DFT results

NbRhSb in F-43m was studied in the RPA on a second structure type (on r²SCAN's orbitals), where its RPA relative energy of the ZrBeSi-type structure equals 12 meV atom⁻¹ and its unsigned energy difference vs. the ZrBeSi-type structure (RPA) equals 12 meV atom⁻¹.
Within the RPA on a second structure type (on r²SCAN's orbitals), the yttrium rhodium telluride YRhTe in F-43m, #216 is found to have a RPA relative energy of the ZrBeSi-type structure of 134 meV atom⁻¹.
Within the RPA on a second structure type (on r²SCAN's orbitals), intermetallic ZrAgIn in F-43m, #216 is found to have a RPA relative energy of the ZrBeSi-type structure of -137 meV atom⁻¹.
Within the RPA on a second structure type (on r²SCAN's orbitals), intermetallic CaCuBi in F-43m, #216 is found to have a RPA relative energy of the ZrBeSi-type structure of -23 meV atom⁻¹.